Simulation summary

near-interface In_Al in an a-Al₂O₃/a-InGa₃Zn₂O₈ stack, 5.2 Å into the amorphous Al2O3 from interface 1, at a site bonded to 6 O, Fermi level at the VBM of amorphous InGa3Zn2O8, against tetragonal In and fcc Al by HISS (remark: one site in one model; a hybrid's energy for a metal is a doubtful reference; not checked against measurements) → formation energy (q = 0) 4.88 eV
CH₂NH₂ surface species on a Ni₂Al₃(10-11) slab with aluminum termination by RPBE//rev-vdW-DF2 (remark: the same calculation in rev-vdW-DF2 missed its lab check) → ΔEf (vs. CH₄(g), NH₃(g), H₂(g)) 0.35 eV
CH₃CHOH on ruthenium(0001) with a Me-amd precoverage of 3.1 per nm², 1.59 nm² cell, Me-amd: N,N'-dimethylacetamidinate by rev-vdW-DF2 (remark: this method missed its lab check on clean surfaces) → ΔEf (vs. CH₄(g), H₂O(g), H₂(g)) 2.16 eV
Ti(CH3CH(CH3)O)3(CH3C(CH3)O) adsorbed on Si/Ti-terminated Ti5Si3(0001) by optB88-vdW//rev-vdW-DF2 (remark: the same calculation in rev-vdW-DF2 missed its lab check; the program warned about an electronic state) → energy of formation from Ti(s), CH₄(g), H₂O(g) and H₂(g) 0.66 eV
C on Si's site near the interface of nitrided SiO2 on the polar faces of 4H-SiC, 3.2 Å into the 4H-SiC from interface 1, the Si face, (0001), of 4H-SiC against nitrided SiO2, at a site bonded to 4 C, Fermi level at the VBM of 4H-SiC, against graphite and Si by HISS (remark: one site in one model; not checked against measurements) → formation energy (q = +1) 3.89 eV, formation energy (q = 0) 4.74 eV, formation energy (q = -1) 7.77 eV
CH₃CHI on F-precovered Rh(111) (9.9 F/nm²), periodic surface cell of 1.01 square nanometres by r²SCAN+rVV10//rev-vdW-DF2 (remark: the same calculation in rev-vdW-DF2 missed its lab check on clean surfaces; an adsorbed state may be short-lived; the slab's lower magnetic state isn't used) → ΔEf (vs. CH₄(g), HI(g), H₂(g)) 0.13 eV
Cp adsorbed on Si-terminated TaSi2(10-12) precovered with 15.7 Si per nm², periodic surface cell of 1.53 square nanometres by optB88-vdW//rev-vdW-DF2 (remark: the same calculation in rev-vdW-DF2 missed its lab check on clean surfaces; the layer has a lower arrangement that the search missed; the layer is metastable) → formation energy referenced to gas-phase CH₄ and H₂ 4.47 eV, ΔΔE_ads vs. clean surface (positive = weaker binding) -0.72 eV
CH2C(CH)NH adsorbed on Al/Cu-terminated θ-CuAl2(101) by rev-vdW-DF2 (remark: this method missed its lab check; a pose that displaces a surface atom is lower) → ΔEf (vs. CH₄(g), NH₃(g), H₂(g)) 3.35 eV
Cu(CH3N(CH3)CH2C(CH3)O)(dmap) adsorbed on Al/Cu-terminated η2-CuAl(001) (axes b < c < a), dmap: 1-dimethylamino-2-propoxide by rev-vdW-DF2 (remark: this method missed its lab check) → formation energy relative to Cu(s), CH₄(g), H₂O(g), NH₃(g) and H₂(g) 6.40 eV
IrF adsorbed on Ir(111) precovered with 3.9 N per nm², 1.03 nm² cell by optB88-vdW//rev-vdW-DF2 (remark: the same calculation in rev-vdW-DF2 missed its lab check on clean surfaces) → energy of formation from Ir(s), HF(g) and H₂(g) 1.20 eV, ΔΔE_ads vs. clean surface (positive = weaker binding) 0.62 eV